Calculated properties

Within r2SCAN+U, the (110) surface of LiCaUF8 in I-4 (ending in F over F and F, from the bulk band edges) is found to have an E_vac − E_VBM of 8.68 eV. Within HSE06 hybrid DFT, the (010) surface of Na3Y(CO3)3 in Ama2 (ending in 2 O over 2 O and 2 O, from the bulk band edges) is found to have an E_vac − E_VBM of 8.17 eV. Within r2SCAN+U, the (001) surface of Fe3O2(BO3) in P2/m, No. 10 (2 O termination above Fe, from the bulk band edges) is found to have an E_vac − E_VBM of 5.63 eV. Within r2SCAN+rVV10, In2SiF6(001) in Fmmm, No. 69 (In termination above 2 F, from the bulk band edges) is found to have an E_vac − E_VBM of 5.37 eV. Within r2SCAN+U, tavorite V(PO4)F(110) (half a plane of V termination above O, from the bulk band edges) is found to have an E_vac − E_VBM of 8.49 eV. Within r2SCAN meta-GGA, MgRhF6(0001) in R-3, No. 148 (Mg termination above 3 F, from the bulk band edges) is found to have an E_vac − E_VBM of 8.74 eV. The (001) surface of InGa2AlO6 in C2/c (ending in O over 2 O, from the bulk band edges) was studied in HSE06 hybrid DFT, where its E_vac − E_VBM equals 8.18 eV. Within r2SCAN+rVV10, TlSbTe2(10-11) in R-3m, No. 166 (half a plane of Tl termination above Te, from the bulk band edges) is found to have an E_vac − E_VBM of 4.29 eV. The (021) surface of ZnInF3 in Cmcm (ending in F over InF, from the bulk band edges) was studied in HSE06 hybrid DFT, where its E_vac − E_VBM equals 4.90 eV. Sr2FeO3F(100) in P4/nmm, No. 129 (Sr2FeO3F termination above Sr2FeO3F, from the bulk band edges) was studied in r2SCAN+U, where its E_vac − E_VBM equals 4.03 eV. tetragonal spinel LiZnNbO4(110) in P4322, No. 95 (half a plane of Zn termination above Li2O2, from the bulk band edges) was studied in HSE06 hybrid DFT, where its E_vac − E_VBM equals 7.53 eV. Ba5Ti2N6(001) in P-1, No. 2 (Ba termination above Ba and BaN, from the bulk band edges) was studied in r2SCAN meta-GGA (remark: The ionisation energy lies outside the usual range, so it may be wrong), where its E_vac − E_VBM equals 1.28 eV. Within r2SCAN+rVV10, K3AuO(210) in Pm-3m, No. 221 (K2O termination above KAu, from the bulk band edges) is found to have an E_vac − E_VBM of 2.61 eV. The (12-30) surface of Y3MnAlS7 in P63 (ending in 2 S over S, from the bulk band edges) was studied in r2SCAN meta-GGA, where its E_vac − E_VBM equals 6.00 eV. Within HSE06 hybrid DFT, Mg(VO)2(PO4)2(010) in P21/c, No. 14 (half a plane of O termination above V, from the bulk band edges) is found to have an E_vac − E_VBM of 7.05 eV. Ba2W3O10(001) in C2/m, No. 12 (half a plane of O termination above WO2, from the bulk band edges) was studied in r2SCAN+U, where its E_vac − E_VBM equals 4.96 eV. Within HSE06 hybrid DFT, the (10-11) surface of Tl6TeO6 in R-3 (ending in Tl over TlO, from the bulk band edges) is found to have an E_vac − E_VBM of 5.12 eV. Zn2SnSiAs4(101) in I-4, No. 82 (As termination above Zn, from the bulk band edges) was studied in r2SCAN meta-GGA, where its E_vac − E_VBM equals 5.06 eV. Ti3Pt4Bi2Sb2(001) in I-42m, No. 121 (half a plane of TiBi2 termination above 2 Pt, from the bulk band edges) was studied in HSE06 hybrid DFT, where its E_vac − E_VBM equals 4.41 eV. Within HSE06 hybrid DFT, the (101) surface of BaP4Te2 in Pnma (ending in half a plane of Te over Ba, from the bulk band edges) is found to have an E_vac − E_VBM of 4.87 eV. AgGaGeSe4(110) in I-4, No. 82 (half a plane of Se termination above AgGaSe2, from the bulk band edges) was studied in r2SCAN+rVV10, where its E_vac − E_VBM equals 6.59 eV. Within HSE06 hybrid DFT, the (100) surface of orthorhombic ZnSiN2 in Pna21 (ending in N over ZnSi, N and N, from the bulk band edges) is found to have an E_vac − E_VBM of 6.96 eV. Within r2SCAN meta-GGA, LiSr3SbO6(01-12) in R-3c, No. 167 (half a plane of LiSr termination above O, from the bulk band edges) is found to have an E_vac − E_VBM of 3.65 eV. SrSn2Se3(101) in Immm, No. 71 (half a plane of SrSe termination above SnSe, from the bulk band edges) was studied in r2SCAN+rVV10, where its E_vac − E_VBM equals 3.66 eV.